DFT results

rev-vdW-DF2//r²SCAN+rVV10 gives the reaction O-[C4H12NSi]* + Hf(OiPr)4 → O-Hf(OiPr)3* + [C4H12NSi]OiPr (Hf(OiPr)4 = tetraisopropoxohafnium) at a full inhibitor layer of bis(dimethylamino)dimethylsilane (bound by SiMe2(NMe2)2 + H* → SiC4H12N* + C2H7N; 2.1 per nm²) on a-SiO2 with an OH site density of 4.1 sites/nm² (1.45 nm² cell) (remark: not checked against measurements; an unconfirmed saddle; one patch of a glass that a learned potential made; the slab has a lower form) a transition-state energy relative to the separated reactants of 0.98 eV and an ETS − EIS, with the adsorbed state as initial state (IS) of 1.89 eV. LAK on r²SCAN geometries gives an O atom (neighbours Ga at 1.87 Å (which has 4 O), Ga at 1.89 Å (4 O), In at 2.11 Å (5 O); 2.23 Å from the defect) at an O vacancy (charge 0; the missing O was bonded to 3 Ga; nearest metals Ga at 1.5 Å, Ga at 1.6 Å, Ga at 2.3 Å, In at 3.1 Å and Ga at 3.4 Å) in amorphous oxide of In and Ga in the atomic ratio 1:5 (remark: such values missed their lab check; a learned potential made the glass) a ¹⁷O quadrupole coupling C_Q (eQV_zz/h) of 5.30 MHz and an asymmetry ηQ of the quadrupole coupling tensor of 0.73. ωB97M-V//ωB97X-D3(BJ) predicts that the gas-phase dissociative electron attachment e⁻ + SnH3(iPr) → SnH2(iPr) + H⁻ (remark: not checked against measurements) has a 0 K thermochemical threshold energy of 2.44 eV. CCSD(T)//ωB97X-D3(BJ) gives the gas-phase dissociation AsH2Ph → AsH2 + Ph (remark: not checked against measurements) a bond strength (BDE, 0 K) of 3.11 eV. ωB97M-V//ωB97X-D3(BJ) predicts that the reactant complex (RC) for the ligand-exchange reaction Rh(CH2CHCH2)3 + AlI3 → Rh(CH2CHCH2)2I + Al(CH2CHCH2)I2 in the gas phase (singlet) (remark: not checked against measurements) has a relative enthalpy ΔH at 298 K (isolated reactants taken as zero) of -72.0 kJ/mol. PBEsol (partly with r²SCAN force constants) + T-matrix and Boltzmann transport predicts that a N interstitial defect in α-Al2O3 (charge -3, no free-carrier scattering, 1e20 defects/cm³) (remark: the same calculation in r2SCAN missed its lab check on dopants that give free carriers; the defect's scattering is probably a little low) has an in-plane (⊥ c) lattice thermal conductivity at 300 K of 27.0 W m-1 K-1 and a κph(300 K) along c of 26.7 W m-1 K-1. PBEsol ΔSCF on r²SCAN+rVV10 geometries gives a C atom (in C9H9O3Ru; bonded to O and Ru; one of 3 alike) of the adsorbed product of the step Ru(dmbd)(CO)3 → C9H9O3Ru* + H* (Ru(dmbd)(CO)3 dissociates at a C-H bond of one of the diene's methyls; dmbd = 2,3-dimethylbutadiene) on bare Ru(0001) surface (coverage 0.99 per nm²) (remark: its lab check passed, but had no case like this; the product may have lower forms; a charge-transfer final state, so the main line may lie higher) a binding energy of the C 1s photoemission line (zero at the Fermi level, calibrated using one measured line) of 286.69 eV. rev-vdW-DF2//r²SCAN+rVV10 predicts that the reaction O-H* + HfCl4 → O-HfCl3* + HCl at a full inhibitor layer of acetylacetone (enol) (bound by Hacac + OH* → C5H7O2* + H2O; 2.5 per nm²) on disordered RuO2 layer on Ru(0001), with 3.8 OH per nm² (a model of ruthenium's native oxide) (1.57 nm² cell) (remark: not checked against measurements; its electronic state is in doubt; one patch of a glass that a learned potential made) has a reaction energy between isolated reactants and isolated products of -1.16 eV. HSE06 hybrid DFT gives Cl incorporated on the C sublattice in 4H-SiC (4H polytype, charge +2, spin 1/2, on the hexagonal site of C, about Cs symmetry, nucleus: Si with 3 C at 1.83 Å, 1 Cl at 2.50 Å and 3 Si at 2.62 to 2.63 Å, with the most spin) (remark: the isotropic part lacks core polarization) a smallest-magnitude principal value of the ²⁹Si hyperfine tensor of -76.6 MHz, a ²⁹Si hyperfine parameter A2 (principal values ordered by magnitude) of -76.7 MHz and a largest-magnitude principal value of the ²⁹Si hyperfine tensor of -215 MHz. r²SCAN+rVV10 predicts that the reaction O-H* + Hf(MeCp)2Me(OMe) → O-Hf(MeCp)2(OMe)* + CH4 (Hf(MeCp)2Me(OMe) = methoxo(methyl)bis(methylcyclopentadienyl)hafnium) on amorphous MoO3 with 4.1 OH/nm² (model of the native oxide on Mo) (1.46 nm² cell) (remark: this method missed its lab check on barriers; from a constrained structure, not a true saddle; one patch of a glass that a learned potential made) has a transition-state energy relative to the separated reactants of -0.36 eV. HSE06 hybrid DFT predicts that oxygen interstitial close to the amorphous Al2O3/amorphous InGaZn4O7 interface (0.3 Å into the amorphous Al2O3 from interface 2, bonded to 1 Al + 1 O at charge 0, bonded to 2 Al + 1 Ga at charge -2) (remark: one site in one model) has a net spin magnetic moment in charge state -2 of 0.00 μ_B, a nearest-neighbor distance of the O atom, to Al, charge state -2 of 1.799 angstrom and an intrinsic atomic orbital (IAO) partial charge of O in charge state -2 of -0.89 e. r²SCAN+rVV10 gives a free-standing (001) film of 6 cation layers cut from tetragonal (P42/nmc) Hf0.5Zr0.5O2 (indexed on a 3.6 × 3.6 × 5.2 Å cell, Hf and Zr in alternate planes, with 1 × (O added as a peroxide) on each face per 26 Å² cell) (remark: not checked against measurements) a ⟨M–O⟩ bond length of 2-coordinated surface O atoms of 2.01 angstrom, an average Bader charge of surface O_2c of -1.22 e, a ⟨M–O⟩ bond length of 4-coordinated surface O atoms of 2.23 angstrom, an average Bader charge of surface O_4c of -1.33 e, a mean bond length of peroxide O bound to 2 cations (at the surface) of 2.21 Å and a mean Bader charge of peroxide O bound to 2 cations (at the surface) of -0.69 e.